Computed values

GGA-PBEsol run on Ga2AlInAs3Sb (Pmm2), (010) biaxial strain, ε = -3% finished: d_max from Al to its first coordination shell = 2.451 angstrom, strain perpendicular to the (010) plane = 2.199 %